First-principles data

HSE06 predicts that Al2Ag2STeSe2 in No. 5 (biaxially strained by +1% in the (001) plane) has a calculated smallest direct gap of 2.278 eV.